First-principles data

formula, space group, method, mean atomic volume [Å³ per atom]
NaAlS2, I41/amd, DFT-PBEsol, 17.9